## cubic ZrAuIn intermetallic (F-43m)
r²SCAN results
polaronic hole mass: 1.1 m_0

## tetragonal strontium copper gold germanide (SrCuAuGe2) (I-4m2), Au-197 Moessbauer spectrometry
r²SCAN results
Au Mössbauer ΔE_Q: -0.11 mm/s
electric field gradient V_zz at Au: -1.08 ×10²¹ V/m²
EFG asymmetry (Au): 0.00

## niobium arsenide (001) on a Ca2ZnN2(001) substrate
r2SCAN+rVV10 results
remark: this method failed a lab check: work of separation
W_sep: 1.78 J m⁻²

## CrNi3Pt (C2/m)
r²SCAN results
EFG asymmetry (Cr): 0.18
electric field gradient V_zz at Pt: -5.70 ×10²¹ V/m²
EFG asymmetry (Pt): 0.95

## monoclinic C18H16 (P2_1/c)
r2SCAN+rVV10 shifted to the HSE06 gap results
real part of the complex refractive index at 589 nm: 2.62

## orthorhombic SrP8N14 (Cmcm), holes in the valence band
HSE06 + spin-orbit coupling results
S (300 K, doping 1e+18 cm⁻³): 621 μV K⁻¹
S (300 K, doping 1e+19 cm⁻³): 424 μV K⁻¹
S (300 K, doping 1e+20 cm⁻³): 233 μV K⁻¹
S (300 K, doping 1e+21 cm⁻³): 73 μV K⁻¹

## hexagonal potassium mercury antimonide (KHgSb) (P6_3/mmc)
r2SCAN+rVV10 results
magnitude of the Hg quadrupole coupling constant: 417 MHz
highest nuclear quadrupole resonance frequency of mercury: 208 MHz

## tetragonal ZrCo2Ni intermetallic (P4/mmm)
r2SCAN + spin-orbit coupling results
orbital magnetic moment of zirconium with spins along c: 0.000 Bohr magnetons
orbital magnetic moment of nickel with spins along c: 0.007 Bohr magnetons
μ_orb of Zr (spins ∥ a): -0.009 Bohr magnetons

## Y2Pt2Ga (C2/c)
r²SCAN results
electric field gradient V_zz at Pt: 32.6 ×10²¹ V/m²
EFG asymmetry (Pt): 0.47

## TiMoAuAl (Pmmm)
r²SCAN results
electric field gradient V_zz at Au: 27.9 ×10²¹ V/m²
EFG asymmetry (Au): 0.85
magnitude of the Au quadrupole coupling constant: 369 MHz
highest nuclear quadrupole resonance frequency of gold: 205 MHz

## tetragonal zirconium manganese cobalt silicide (ZrMnCoSi2) (I-4m2)
r2SCAN + spin-orbit coupling results
magnetic anisotropy constant K: -0.57 MJ/m³
magnetic anisotropy energy (MAE): -0.13 meV per magnetic atom

## trigonal ScLaTeO6 (P-31c)
r²SCAN results
polaron effective mass m*_p (electron): 2.1 m_0

## TaVPd4 (Pmmm)
r2SCAN + spin-orbit coupling results
μ_orb of V (spins ∥ a): 0.031 Bohr magnetons
μ_orb of V (spins ∥ b): -0.003 Bohr magnetons

## monoclinic yttrium scandium sulfide (YSc3S6) (P2_1/m)
r2SCAN + spin-orbit coupling results
remark: The undoped crystal's own electrons and holes change the coefficient by 10 μV/K or more up to 10¹⁸ per cm³ at 900 K, and the second set's often at heavier doping and lower temperature too. Those values hang on the gap, and on giving electrons and holes the same relaxation time. r2SCAN usually makes a gap too narrow. HSE06 gives these bands a gap of 1.55 eV
thermoelectric power of the undoped crystal along its least conducting principal axis at 600 K: 41 μV K⁻¹

## TeO3 (C2/m)
r2SCAN+rVV10 results
vib. entropy (50 K): 5.6 J/(mol K)

## BaMnCuAs2 (I-4m2)
r2SCAN + spin-orbit coupling results
magnetic anisotropy constant K: -0.14 MJ/m³
magnetic anisotropy energy (MAE): -0.094 meV per magnetic atom

## I-42d AgAlS2(101) on I-42d MgSiAs2(101), fit 2
r2SCAN+rVV10 results
W_sep: 0.99 J m⁻²
interface dipole potential step: 0.79 eV

## cubic cerium iridium silicide (CeIrSi) (P2_13)
r²SCAN results
electric field gradient V_zz at Ir: 36.8 ×10²¹ V/m²
EFG asymmetry (Ir): 0.00
magnitude of the Ir quadrupole coupling constant: 727 MHz
highest nuclear quadrupole resonance frequency of iridium: 363 MHz

## crystalline Nb3HfC4 on an a-HfO2 substrate, with 7 interfacial O atoms per nm²
r²SCAN results
remark: a learned potential made the glass
work function Φ of the detached electrode: 5.490 eV

## Mg3Ir2In2 (R-3m), 193Ir Mössbauer spectrum
r²SCAN results
Ir Mössbauer ΔE_Q: 1.24 mm/s
electric field gradient V_zz at Ir: 8.01 ×10²¹ V/m²
EFG asymmetry (Ir): 0.00

## orthorhombic strontium titanium oxide (SrTiO3) (Imma), Nb replacing Ti (NbTi), at the defect's most favorable μ limit
r2SCAN with HSE06 band edges results
remark: further charges may be stable; By its imaginary polar vibration the perfect crystal would distort at 0 K, and these numbers are for the undistorted form
defect formation energy at the valence band maximum (q = +1): -3.25 eV
defect formation energy at the valence band maximum (q = 0): 0.13 eV

## triclinic CuAg2AsO4 (P1)
r²SCAN results
rms atomic displacement of silver per Cartesian direction at 0 K: 0.049 angstrom
rms atomic displacement of copper per Cartesian direction at 0 K: 0.048 angstrom
rms atomic displacement of arsenic per Cartesian direction at 0 K: 0.038 angstrom
rms atomic displacement of oxygen per Cartesian direction at 0 K: 0.065 angstrom

## hexagonal magnesium iron germanide (Mg2Fe3Ge) (P6_3/mmc)
r2SCAN + spin-orbit coupling results
orbital magnetic moment of iron with spins along c: 0.048 Bohr magnetons
μ_orb of Fe (spins ∥ a): 0.061 Bohr magnetons

## trigonal zinc indium molybdenum fluoride (ZnInMoF6) (P312)
r2SCAN + spin-orbit coupling results
magnetic anisotropy constant K: 0.78 MJ/m³
magnetic anisotropy energy (MAE): 0.75 meV per magnetic atom
magnetocrystalline anisotropy field μ₀H_A: 8.7 T
magnetic hardness parameter √(K/(μ₀M_s²)): 4.37
theoretical maximum energy product: 10 kJ/m³

## BaSi6ON8 (Imm2), Mn on Si's site, site 8e at 0.2 0.34 0.97, in the growth that favours it most
r2SCAN with HSE06 band edges results
defect formation energy at the valence band maximum (q = +1): 0.66 eV

## orthorhombic NiRhPt2 intermetallic (Cmmm)
r2SCAN + spin-orbit coupling results
μ_orb of Ni (spins ∥ a): 0.026 Bohr magnetons
μ_orb of Rh (spins ∥ a): 0.021 Bohr magnetons
μ_orb of Ni (spins ∥ b): 0.039 Bohr magnetons
μ_orb of Rh (spins ∥ b): 0.029 Bohr magnetons
μ_orb of Pt (spins ∥ b): 0.044 Bohr magnetons

## hexagonal Gd3RhAu2In3 intermetallic (P-62m)
r²SCAN results
electric field gradient V_zz at Au: 29.5 ×10²¹ V/m²
EFG asymmetry (Au): 0.07
magnitude of the Au quadrupole coupling constant: 390 MHz
highest nuclear quadrupole resonance frequency of gold: 195 MHz

## MgMnAs (P4/nmm)
r2SCAN + spin-orbit coupling results
magnetic anisotropy constant K: 0.015 MJ/m³
magnetic anisotropy energy (MAE): 0.0050 meV per magnetic atom

## orthorhombic MnPS (Pmn2_1)
r²SCAN results
remark: With all its spins parallel, the crystal lies 3.5 meV per spin above this order in r2SCAN, which is far less than in the model. So its spins don't follow the model, and none of these values can be relied on
paramagnetic Curie temperature θ_p: 170 K

## monoclinic CdCu2SiSe3S (Cm)
r²SCAN results
rms atomic displacement of copper per Cartesian direction at 0 K: 0.055 angstrom
rms atomic displacement of cadmium per Cartesian direction at 0 K: 0.046 angstrom
rms atomic displacement of silicon per Cartesian direction at 0 K: 0.048 angstrom
rms atomic displacement of selenium per Cartesian direction at 0 K: 0.043 angstrom
rms atomic displacement of sulfur per Cartesian direction at 0 K: 0.051 angstrom

## tetragonal BaIrZnAl2 intermetallic (P4/mmm), Ir-193 Moessbauer spectrometry
r²SCAN results
Ir Mössbauer ΔE_Q: -0.41 mm/s
electric field gradient V_zz at Ir: -2.65 ×10²¹ V/m²
EFG asymmetry (Ir): 0.00

## hexagonal hafnium manganese antimonide (Hf6MnSb2) (P-62m)
r2SCAN + spin-orbit coupling results
orbital magnetic moment of manganese with spins along c: -0.044 Bohr magnetons